Calculated properties

transition-state theory on optB88-vdW//r2SCAN+rVV10 run on methylated amorphous SiO2 (a model of SiOCH), with 2.8 Si-CH3 and 1.4 OH per nm², reaction O-[C3H9Si]* + Ru(dmpd)2 → O-Ru(dmpd)* + [C3H9Si]dmpd (Ru(dmpd)2 = bis(2,4-dimethylpentadienyl)ruthenium) at a full inhibitor layer of (dimethylamino)trimethylsilane (bound by SiMe3(NMe2) + H* → SiC3H9* + C2H7N; 0.7 per nm²), 1.45 nm² cell, gas at 10 Pa (remark: not checked against measurements; from a constrained structure, not a true saddle; one patch of a glass that a learned potential made; the final products' energy is unknown; the slab may have a lower form; with estimated vibrations) finished: log10 of the site-normalised net rate (s⁻¹) at 150 °C, parallel reactions not considered = -25.8, log10 of the site-normalised net rate (s⁻¹) at 250 °C, parallel reactions not considered = -21.1, log10 of the site-normalised net rate (s⁻¹) at 350 °C, parallel reactions not considered = -17.9